DFT results

According to HSE06 on r2SCAN geometries, a Ga atom (neighbours O at 1.85, 1.86, 1.86 and 1.90 Å; nearest metal In at 2.82 Å; 2.33 Å from the defect) at interstitial H (charge 0; as H on metal; nearest metals In at 2.3 Å, Ga at 2.3 Å, In at 2.4 Å, Ga at 2.4 Å and Ga at 2.9 Å) in amorphous In-Ga-Zn oxide (In:Ga:Zn = 2:2:1) (remark: a learned potential made the glass; this form is never the stable one in HSE06) has a net s spin on the atom (in its PAW sphere) of -0.004 electrons, a net p spin on the atom (in its PAW sphere) of -0.005 electrons and a net d spin on the atom (in its PAW sphere) of 0.002 electrons.